Q: What does DFT-PBE give for HfZrTiGeO8 (I-4)?
A: The average volume per atom is 10.8 Å3/atom.